Simulation summary

DFT (r2SCAN) predicts that SrAu4In in F-43m has an Au 5d orbital occupancy per atom of 9.7, a band center ε_5d − E_F of occupied Au states of -4.52 eV, an In 5s orbital occupancy per atom of 1.6, a band center ε_5s − E_F of occupied In states of -5.05 eV, an In 5p orbital occupancy per atom of 2.5 and a band center ε_5p − E_F of occupied In states of -2.53 eV.

r²SCAN+rVV10 gives BaAu2P in I-4m2, tetragonal a Ba 5p orbital occupancy per atom of 6.0, a band center ε_5p − E_F of occupied Ba states of -13.70 eV, an Au 5d orbital occupancy per atom of 9.7, a band center ε_5d − E_F of occupied Au states of -4.90 eV, a P 3p orbital occupancy per atom of 4.2 and a band center ε_3p − E_F of occupied P states of -4.13 eV.

r²SCAN+rVV10 gives LuOI in P4/nmm a Lu 5d orbital occupancy per atom of 1.4, a centroid of the occupied Lu 5d PDOS (E_VBM = 0) of -3.47 eV, a Lu 4f orbital occupancy per atom of 14, a centroid of the occupied Lu 4f PDOS (E_VBM = 0) of -3.30 eV, an O 2p orbital occupancy per atom of 4.9 and a centroid of the occupied O 2p PDOS (E_VBM = 0) of -3.33 eV.

DFT (r2SCAN) gives TiNbSi2Sb2 in P4mm, tetragonal a Ti 3d orbital occupancy per atom of 3.1, a band center ε_3d − E_F of occupied Ti states of -1.70 eV, a Nb 4d orbital occupancy per atom of 4.5, a band center ε_4d − E_F of occupied Nb states of -2.53 eV, a Si 3p orbital occupancy per atom of 2.8 and a band center ε_3p − E_F of occupied Si states of -3.74 eV.

DFT (r2SCAN) predicts that WFeNiIr in I-4m2, tetragonal has an Ir 5d orbital occupancy per atom of 7.9 and a band center ε_5d − E_F of occupied Ir states of -3.96 eV.

DFT (r2SCAN) gives BaCu2Sn2 in C2/m, monoclinic a Sn 5p orbital occupancy per atom of 3.3 and a band center ε_5p − E_F of occupied Sn states of -2.45 eV.

r²SCAN+U gives Zn3V4(PO4)6 in P-1 a Zn 3d orbital occupancy per atom of 10, a centroid of the occupied Zn 3d PDOS (E_VBM = 0) of -5.38 eV, a V 3d orbital occupancy per atom of 3.1, a centroid of the occupied V 3d PDOS (E_VBM = 0) of -2.16 eV, a P 3p orbital occupancy per atom of 1.0 and a centroid of the occupied P 3p PDOS (E_VBM = 0) of -6.66 eV.

DFT (r2SCAN) gives SnTaO3 in C2, monoclinic a Sn 5s orbital occupancy per atom of 1.5, a band center ε_5s − E_F of occupied Sn states of -6.18 eV, a Sn 5p orbital occupancy per atom of 1.8, a band center ε_5p − E_F of occupied Sn states of -2.49 eV, a Ta 5d orbital occupancy per atom of 2.3 and a band center ε_5d − E_F of occupied Ta states of -5.68 eV.

DFT (r2SCAN) predicts that Sc2Ni2Si3 in Cmcm, orthorhombic has a Sc 3d orbital occupancy per atom of 2.0, a band center ε_3d − E_F of occupied Sc states of -2.38 eV, a Ni 3d orbital occupancy per atom of 8.9, a band center ε_3d − E_F of occupied Ni states of -2.43 eV, a Si 3p orbital occupancy per atom of 3.1 and a band center ε_3p − E_F of occupied Si states of -3.77 eV.

DFT (r2SCAN) predicts that Ca2LaBiO6 in P21/c has a Bi 6p orbital occupancy per atom of 1.1, a centroid of the occupied Bi 6p PDOS (E_VBM = 0) of -3.50 eV, an O 2p orbital occupancy per atom of 5.0 and a centroid of the occupied O 2p PDOS (E_VBM = 0) of -1.45 eV.

DFT (r2SCAN) gives Sc4In3Sn in Pmma, orthorhombic a Sc 3d orbital occupancy per atom of 1.9, a band center ε_3d − E_F of occupied Sc states of -1.50 eV, an In 5s orbital occupancy per atom of 1.2, a band center ε_5s − E_F of occupied In states of -6.00 eV, an In 5p orbital occupancy per atom of 2.4 and a band center ε_5p − E_F of occupied In states of -2.72 eV.

DFT (r2SCAN) gives Ba2Au3ZnSn4 in P-4m2 a Sn 5s orbital occupancy per atom of 1.7, a band center ε_5s − E_F of occupied Sn states of -7.26 eV, a Sn 5p orbital occupancy per atom of 3.3 and a band center ε_5p − E_F of occupied Sn states of -2.72 eV.

r²SCAN+rVV10 gives Ba2ErInS5 in Cmc21, orthorhombic a Ba 5p orbital occupancy per atom of 6.0, a centroid of the occupied Ba 5p PDOS (E_VBM = 0) of -11.61 eV, an Er 5d orbital occupancy per atom of 1.8, an In 5s orbital occupancy per atom of 0.9, a centroid of the occupied In 5s PDOS (E_VBM = 0) of -6.16 eV and an In 5p orbital occupancy per atom of 1.6.

DFT (r2SCAN) predicts that Pd9CuSb2 in P4/mmm has a Sb 5p orbital occupancy per atom of 3.0 and a band center ε_5p − E_F of occupied Sb states of -4.85 eV.

DFT (r2SCAN) gives Sr2MgPd3Sb4 in P-4m2, tetragonal a Pd 4d orbital occupancy per atom of 9.4, a band center ε_4d − E_F of occupied Pd states of -3.21 eV, a Sb 5s orbital occupancy per atom of 1.7, a band center ε_5s − E_F of occupied Sb states of -9.60 eV, a Sb 5p orbital occupancy per atom of 4.0 and a band center ε_5p − E_F of occupied Sb states of -3.11 eV.

DFT (r2SCAN) predicts that hexagonal FeGe in P6/mmm has a Fe 3d orbital occupancy per atom of 6.8, a band center ε_3d − E_F of occupied Fe states of -2.98 eV, a Ge 4s orbital occupancy per atom of 1.5, a band center ε_4s − E_F of occupied Ge states of -9.42 eV, a Ge 4p orbital occupancy per atom of 2.9 and a band center ε_4p − E_F of occupied Ge states of -4.09 eV.

DFT (r2SCAN) predicts that Fr3IrH6 in Fm-3m has an Ir 5d orbital occupancy per atom of 8.1, a centroid of the occupied Ir 5d PDOS (E_VBM = 0) of -0.99 eV, a H 1s orbital occupancy per atom of 1.4 and a centroid of the occupied H 1s PDOS (E_VBM = 0) of -2.34 eV.

r²SCAN+U predicts that BaFeF6 in I4/mmm, tetragonal has a Ba 5p orbital occupancy per atom of 5.9, a centroid of the occupied Ba 5p PDOS (E_VBM = 0) of -9.78 eV, a Fe 3d orbital occupancy per atom of 5.4, a centroid of the occupied Fe 3d PDOS (E_VBM = 0) of -6.00 eV, a F 2p orbital occupancy per atom of 5.7 and a centroid of the occupied F 2p PDOS (E_VBM = 0) of -2.63 eV.

r²SCAN+U predicts that Cs2Cu3CoF12 in P1 has a F 2p orbital occupancy per atom of 5.7 and a centroid of the occupied F 2p PDOS (E_VBM = 0) of -3.30 eV.

DFT (r2SCAN) gives Ti3Co4In in P4/mmm an In 5p orbital occupancy per atom of 2.8 and a band center ε_5p − E_F of occupied In states of -3.38 eV.

DFT (r2SCAN) predicts that TiNb3Ga2 in Cmmm has a Ga 4p orbital occupancy per atom of 2.3 and a band center ε_4p − E_F of occupied Ga states of -2.73 eV.

DFT (r2SCAN) gives ScAuZn2 in Fm-3m a Sc 3d orbital occupancy per atom of 2.5, a band center ε_3d − E_F of occupied Sc states of -2.20 eV, an Au 5d orbital occupancy per atom of 9.7, a band center ε_5d − E_F of occupied Au states of -5.30 eV, a Zn 3d orbital occupancy per atom of 9.9 and a band center ε_3d − E_F of occupied Zn states of -7.86 eV.

r²SCAN+U gives KNi3AlSi3O10(OH)2 in P1, triclinic a K 3p orbital occupancy per atom of 6.0, a centroid of the occupied K 3p PDOS (E_VBM = 0) of -12.66 eV, a Ni 3d orbital occupancy per atom of 8.2, a centroid of the occupied Ni 3d PDOS (E_VBM = 0) of -2.45 eV, an Al 3p orbital occupancy per atom of 0.7 and a centroid of the occupied Al 3p PDOS (E_VBM = 0) of -4.30 eV.

DFT (r2SCAN) predicts that GdY2PdPt2In3 in Amm2, orthorhombic has a Pd 4d orbital occupancy per atom of 9.3, a band center ε_4d − E_F of occupied Pd states of -3.37 eV, a Pt 5d orbital occupancy per atom of 9.0, a band center ε_5d − E_F of occupied Pt states of -3.33 eV, an In 5s orbital occupancy per atom of 1.1 and a band center ε_5s − E_F of occupied In states of -5.88 eV.